Within DFT-r2SCAN, LiPd (R3̄m) is found to have a phonon-limited resistivity at room temperature along the most conductive direction (r2SCAN) of 2.30 μΩ·cm, a resistivity anisotropy ρ_max/ρ_min (r2SCAN) of 4.45, a resistivity due to phonon scattering at 77 K, calculated with Ziman's formula of 0.49 μΩ·cm, a temperature coefficient of the phonon-limited resistivity at room temperature in r2SCAN of 0.37 % per K, a r2SCAN Drude scattering time τ at room temperature of 40.7 fs and a plasma energy ħω_p (r2SCAN) of 6.22 eV.
Within DFT-r2SCAN, V2SnC MAX phase (P63/mmc) is found to have a phonon-limited resistivity at room temperature along the most conductive direction (r2SCAN) of 20.22 μΩ·cm, a resistivity anisotropy ρ_max/ρ_min (r2SCAN) of 2.12, a Ziman resistivity ρ_e-ph at T = 77 K (r²SCAN) of 2.58 μΩ·cm, a temperature coefficient of the phonon-limited resistivity at room temperature in r2SCAN of 0.41 % per K, a r2SCAN Drude scattering time τ at room temperature of 8.7 fs and a plasma energy ħω_p (r2SCAN) of 4.79 eV.
Cu₅Al (P6̄2m) was studied in DFT-r2SCAN, where its phonon-limited resistivity at room temperature along the most conductive direction (r2SCAN) equals 3.05 μΩ·cm, its resistivity anisotropy ρ_max/ρ_min (r2SCAN) equals 1.28, its Ziman resistivity ρ_e-ph at T = 77 K (r²SCAN) equals 0.51 μΩ·cm, its temperature coefficient of the phonon-limited resistivity at room temperature in r2SCAN equals 0.37 % per K, its Drude transport lifetime τ_tr at room temperature equals 21.1 fs and its plasma energy ħω_p (r2SCAN) equals 8.05 eV.
CeNiBe (P-62m) was studied in DFT-r2SCAN, where its phonon-limited resistivity at room temperature along the most conductive direction (r2SCAN) equals 47.29 μΩ·cm, its resistivity anisotropy ρ_max/ρ_min (r2SCAN) equals 1.75, its Ziman resistivity ρ_e-ph at T = 77 K (r²SCAN) equals 12.76 μΩ·cm, its temperature coefficient of the phonon-limited resistivity at room temperature in r2SCAN equals 0.35 % per K, its r2SCAN Drude scattering time τ at room temperature equals 8.2 fs and its plasma energy ħω_p (r2SCAN) equals 3.01 eV.
Within DFT-r2SCAN, tetragonal LaC₂ (I4/mmm) is found to have a phonon-limited resistivity at room temperature along the most conductive direction (r2SCAN) of 11.63 μΩ·cm, a resistivity anisotropy ρ_max/ρ_min (r2SCAN) of 1.74, a resistivity due to phonon scattering at 77 K, calculated with Ziman's formula of 2.25 μΩ·cm, a temperature coefficient of the phonon-limited resistivity at room temperature in r2SCAN of 0.39 % per K, a r2SCAN Drude scattering time τ at room temperature of 9.2 fs and a plasma energy ħω_p (r2SCAN) of 5.73 eV.
Within DFT-r2SCAN, RhIrAl2 (P4/mmm) is found to have a phonon-limited resistivity at room temperature along the most conductive direction (r2SCAN) of 5.22 μΩ·cm, a resistivity anisotropy ρ_max/ρ_min (r2SCAN) of 1.04, a Ziman resistivity ρ_e-ph at T = 77 K (r²SCAN) of 0.67 μΩ·cm, a temperature coefficient of the phonon-limited resistivity at room temperature in r2SCAN of 0.39 % per K, a r2SCAN Drude scattering time τ at room temperature of 45.1 fs and a plasma energy ħω_p (r2SCAN) of 4.53 eV.
Within DFT-r2SCAN, ZrP (Fm3̄m) is found to have a phonon-limited resistivity at room temperature along the most conductive direction (r2SCAN) of 26.84 μΩ·cm, a resistivity anisotropy ρ_max/ρ_min (r2SCAN) of 1, a Ziman resistivity ρ_e-ph at T = 77 K (r²SCAN) of 4.56 μΩ·cm, a temperature coefficient of the phonon-limited resistivity at room temperature in r2SCAN of 0.36 % per K, a r2SCAN Drude scattering time τ at room temperature of 4.1 fs and a plasma energy ħω_p (r2SCAN) of 6.69 eV.
BaTl₂ (P6₃/mmc) was studied in DFT-r2SCAN, where its phonon-limited resistivity at room temperature along the most conductive direction (r2SCAN) equals 33.60 μΩ·cm, its resistivity anisotropy ρ_max/ρ_min (r2SCAN) equals 2.6, its resistivity due to phonon scattering at 77 K, calculated with Ziman's formula equals 9.70 μΩ·cm, its temperature coefficient of the phonon-limited resistivity at room temperature in r2SCAN equals 0.34 % per K, its r2SCAN Drude scattering time τ at room temperature equals 37.7 fs and its plasma energy ħω_p (r2SCAN) equals 1.75 eV.
NbMoN (P4/nmm) was studied in DFT-r2SCAN, where its phonon-limited resistivity at room temperature along the most conductive direction (r2SCAN) equals 10.02 μΩ·cm, its resistivity anisotropy ρ_max/ρ_min (r2SCAN) equals 4.97, its Ziman resistivity ρ_e-ph at T = 77 K (r²SCAN) equals 1.54 μΩ·cm, its temperature coefficient of the phonon-limited resistivity at room temperature in r2SCAN equals 0.40 % per K, its r2SCAN Drude scattering time τ at room temperature equals 11.4 fs and its plasma energy ħω_p (r2SCAN) equals 5.61 eV.
Within DFT-r2SCAN, AcNiGe3 (I4mm) is found to have a phonon-limited resistivity at room temperature along the most conductive direction (r2SCAN) of 10.58 μΩ·cm, a resistivity anisotropy ρ_max/ρ_min (r2SCAN) of 3.58, a resistivity due to phonon scattering at 77 K, calculated with Ziman's formula of 2.29 μΩ·cm, a temperature coefficient of the phonon-limited resistivity at room temperature in r2SCAN of 0.358 % per K, a r2SCAN Drude scattering time τ at room temperature of 15.8 fs and a plasma energy ħω_p (r2SCAN) of 4.71 eV.
CaNiH₃ (Pm3̄m) was studied in DFT-r2SCAN, where its phonon-limited resistivity at room temperature along the most conductive direction (r2SCAN) equals 2.64 μΩ·cm, its resistivity anisotropy ρ_max/ρ_min (r2SCAN) equals 1, its Ziman resistivity ρ_e-ph at T = 77 K (r²SCAN) equals 0.13 μΩ·cm, its temperature coefficient of the phonon-limited resistivity at room temperature in r2SCAN equals 0.80 % per K, its r2SCAN Drude scattering time τ at room temperature equals 67.9 fs and its plasma energy ħω_p (r2SCAN) equals 5.23 eV.
Within DFT-r2SCAN, GaTh3Se3 (Pm-3m) is found to have a phonon-limited resistivity at room temperature along the most conductive direction (r2SCAN) of 30.80 μΩ·cm, a resistivity anisotropy ρ_max/ρ_min (r2SCAN) of 1, a Ziman resistivity ρ_e-ph at T = 77 K (r²SCAN) of 5.43 μΩ·cm, a temperature coefficient of the phonon-limited resistivity at room temperature in r2SCAN of 0.35 % per K, a r2SCAN Drude scattering time τ at room temperature of 25.4 fs and a plasma energy ħω_p (r2SCAN) of 2.50 eV.
Within DFT-r2SCAN, C11b Ti₂Pd is found to have a phonon-limited resistivity at room temperature along the most conductive direction (r2SCAN) of 13.86 μΩ·cm.
Within DFT-r2SCAN, LiZr₃N₄ (I4/mmm) is found to have a phonon-limited resistivity at room temperature along the most conductive direction (r2SCAN) of 20.32 μΩ·cm, a resistivity anisotropy ρ_max/ρ_min (r2SCAN) of 1.67, a Ziman resistivity ρ_e-ph at T = 77 K (r²SCAN) of 1.60 μΩ·cm, a phonon-limited TCR at room temperature of 0.47 % per K, a r2SCAN Drude scattering time τ at room temperature of 9.5 fs and a plasma energy ħω_p (r2SCAN) of 4.67 eV.
OsRhAl₂ (I4/mmm) was studied in DFT-r2SCAN, where its phonon-limited resistivity at room temperature along the most conductive direction (r2SCAN) equals 3.57 μΩ·cm.
Within DFT-r2SCAN, LiScPd₃ (Cmmm) is found to have a phonon-limited resistivity at room temperature along the most conductive direction (r2SCAN) of 5.99 μΩ·cm, a resistivity anisotropy ρ_max/ρ_min (r2SCAN) of 1.43, a Ziman resistivity ρ_e-ph at T = 77 K (r²SCAN) of 1.11 μΩ·cm, a temperature coefficient of the phonon-limited resistivity at room temperature in r2SCAN of 0.369 % per K, a r2SCAN Drude scattering time τ at room temperature of 30.8 fs and a plasma energy ħω_p (r2SCAN) of 4.67 eV.
LiNi₂Sn₃ (P6̄m2) was studied in DFT-r2SCAN, where its phonon-limited resistivity at room temperature along the most conductive direction (r2SCAN) equals 9.41 μΩ·cm, its resistivity anisotropy ρ_max/ρ_min (r2SCAN) equals 3.64, its Ziman resistivity ρ_e-ph at T = 77 K (r²SCAN) equals 2.18 μΩ·cm, its temperature coefficient of the phonon-limited resistivity at room temperature in r2SCAN equals 0.357 % per K, its r2SCAN Drude scattering time τ at room temperature equals 14.3 fs and its plasma energy ħω_p (r2SCAN) equals 5.25 eV.
Within DFT-r2SCAN, YThSbTe (P4/mmm) is found to have a phonon-limited resistivity at room temperature along the most conductive direction (r2SCAN) of 31.04 μΩ·cm, a resistivity anisotropy ρ_max/ρ_min (r2SCAN) of 1.08, a Ziman resistivity ρ_e-ph at T = 77 K (r²SCAN) of 7.11 μΩ·cm, a temperature coefficient of the phonon-limited resistivity at room temperature in r2SCAN of 0.342 % per K, a r2SCAN Drude scattering time τ at room temperature of 6.1 fs and a plasma energy ħω_p (r2SCAN) of 4.93 eV.
PrPd₅Cu₂ (I4/mmm) was studied in DFT-r2SCAN, where its phonon-limited resistivity at room temperature along the most conductive direction (r2SCAN) equals 9.54 μΩ·cm, its resistivity anisotropy ρ_max/ρ_min (r2SCAN) equals 1.4, its Ziman resistivity ρ_e-ph at T = 77 K (r²SCAN) equals 2.27 μΩ·cm, its temperature coefficient of the phonon-limited resistivity at room temperature in r2SCAN equals 0.349 % per K, its r2SCAN Drude scattering time τ at room temperature equals 29.7 fs and its plasma energy ħω_p (r2SCAN) equals 3.74 eV.
ScHgH (P4/nmm) was studied in DFT-r2SCAN, where its phonon-limited resistivity at room temperature along the most conductive direction (r2SCAN) equals 52.74 μΩ·cm, its resistivity anisotropy ρ_max/ρ_min (r2SCAN) equals 1.22, its Ziman resistivity ρ_e-ph at T = 77 K (r²SCAN) equals 10.76 μΩ·cm, its temperature coefficient of the phonon-limited resistivity at room temperature in r2SCAN equals 0.366 % per K, its r2SCAN Drude scattering time τ at room temperature equals 7.1 fs and its plasma energy ħω_p (r2SCAN) equals 3.39 eV.
Within DFT-r2SCAN, Sc3HgO (Pm-3m) is found to have a phonon-limited resistivity at room temperature along the most conductive direction (r2SCAN) of 24.45 μΩ·cm, a resistivity anisotropy ρ_max/ρ_min (r2SCAN) of 1, a resistivity due to phonon scattering at 77 K, calculated with Ziman's formula of 2.20 μΩ·cm, a temperature coefficient of the phonon-limited resistivity at room temperature in r2SCAN of 0.41 % per K, a r2SCAN Drude scattering time τ at room temperature of 22.6 fs and a plasma energy ħω_p (r2SCAN) of 2.98 eV.
NaCaNi₂N₂ (P4̄m2) was studied in DFT-r2SCAN, where its phonon-limited resistivity at room temperature along the most conductive direction (r2SCAN) equals 2.30 μΩ·cm, its resistivity anisotropy ρ_max/ρ_min (r2SCAN) equals 131.76, its Ziman resistivity ρ_e-ph at T = 77 K (r²SCAN) equals 0.26 μΩ·cm, its phonon-limited TCR at room temperature equals 0.48 % per K, its r2SCAN Drude scattering time τ at room temperature equals 68.1 fs and its plasma energy ħω_p (r2SCAN) equals 4.57 eV.
Zr₃As₂S (R3̄m) was studied in DFT-r2SCAN, where its phonon-limited resistivity at room temperature along the most conductive direction (r2SCAN) equals 38.76 μΩ·cm, its resistivity anisotropy ρ_max/ρ_min (r2SCAN) equals 1.53, its Ziman resistivity ρ_e-ph at T = 77 K (r²SCAN) equals 6.58 μΩ·cm, its temperature coefficient of the phonon-limited resistivity at room temperature in r2SCAN equals 0.37 % per K, its r2SCAN Drude scattering time τ at room temperature equals 12.6 fs and its plasma energy ħω_p (r2SCAN) equals 2.97 eV.
KRh₂As₂ (I4/mmm) was studied in DFT-r2SCAN, where its phonon-limited resistivity at room temperature along the most conductive direction (r2SCAN) equals 16.84 μΩ·cm, its resistivity anisotropy ρ_max/ρ_min (r2SCAN) equals 8.57, its resistivity due to phonon scattering at 77 K, calculated with Ziman's formula equals 3.87 μΩ·cm, its temperature coefficient of the phonon-limited resistivity at room temperature in r2SCAN equals 0.36 % per K, its r2SCAN Drude scattering time τ at room temperature equals 17.7 fs and its plasma energy ħω_p (r2SCAN) equals 3.40 eV.
LiCu₂P₂ (I4/mmm) was studied in DFT-r2SCAN, where its phonon-limited resistivity at room temperature along the most conductive direction (r2SCAN) equals 8.52 μΩ·cm, its resistivity anisotropy ρ_max/ρ_min (r2SCAN) equals 1.3, its resistivity due to phonon scattering at 77 K, calculated with Ziman's formula equals 1.37 μΩ·cm, its temperature coefficient of the phonon-limited resistivity at room temperature in r2SCAN equals 0.384 % per K, its r2SCAN Drude scattering time τ at room temperature equals 20.3 fs and its plasma energy ħω_p (r2SCAN) equals 4.90 eV.
YNiGa₄ (Cmcm) was studied in DFT-r2SCAN, where its phonon-limited resistivity at room temperature along the most conductive direction (r2SCAN) equals 16.04 μΩ·cm, its resistivity anisotropy ρ_max/ρ_min (r2SCAN) equals 2.28, its resistivity due to phonon scattering at 77 K, calculated with Ziman's formula equals 3.95 μΩ·cm, its temperature coefficient of the phonon-limited resistivity at room temperature in r2SCAN equals 0.353 % per K, its r2SCAN Drude scattering time τ at room temperature equals 9.6 fs and its plasma energy ħω_p (r2SCAN) equals 4.81 eV.
Within DFT-r2SCAN, Ti₂TlC (P6₃/mmc) is found to have a phonon-limited resistivity at room temperature along the most conductive direction (r2SCAN) of 8.95 μΩ·cm.
Within DFT-r2SCAN, Zr₂TcIn (P4/mmm) is found to have a phonon-limited resistivity at room temperature along the most conductive direction (r2SCAN) of 31.37 μΩ·cm.
Within DFT-r2SCAN, NaSrPt₂H₆ (P4/mmm) is found to have a phonon-limited resistivity at room temperature along the most conductive direction (r2SCAN) of 8.90 μΩ·cm, a resistivity anisotropy ρ_max/ρ_min (r2SCAN) of 1.44, a Ziman resistivity ρ_e-ph at T = 77 K (r²SCAN) of 0.36 μΩ·cm, a temperature coefficient of the phonon-limited resistivity at room temperature in r2SCAN of 0.623 % per K, a r2SCAN Drude scattering time τ at room temperature of 8.8 fs and a plasma energy ħω_p (r2SCAN) of 7.06 eV.
Within DFT-r2SCAN, RbCu₄Se₃ (P4/mmm) is found to have a phonon-limited resistivity at room temperature along the most conductive direction (r2SCAN) of 69.45 μΩ·cm.
Within DFT-r2SCAN, ZrBe₂H (P6̄m2) is found to have a phonon-limited resistivity at room temperature along the most conductive direction (r2SCAN) of 8.37 μΩ·cm, a resistivity anisotropy ρ_max/ρ_min (r2SCAN) of 2.35, a resistivity due to phonon scattering at 77 K, calculated with Ziman's formula of 1.18 μΩ·cm, a temperature coefficient of the phonon-limited resistivity at room temperature in r2SCAN of 0.481 % per K, a r2SCAN Drude scattering time τ at room temperature of 12.4 fs and a plasma energy ħω_p (r2SCAN) of 5.39 eV.
Within DFT-r2SCAN, Sc₂GeTe (P6̄m2) is found to have a phonon-limited resistivity at room temperature along the most conductive direction (r2SCAN) of 29.96 μΩ·cm, a resistivity anisotropy ρ_max/ρ_min (r2SCAN) of 1.78, a Ziman resistivity ρ_e-ph at T = 77 K (r²SCAN) of 4.39 μΩ·cm, a temperature coefficient of the phonon-limited resistivity at room temperature in r2SCAN of 0.37 % per K, a r2SCAN Drude scattering time τ at room temperature of 32.9 fs and a plasma energy ħω_p (r2SCAN) of 2.06 eV.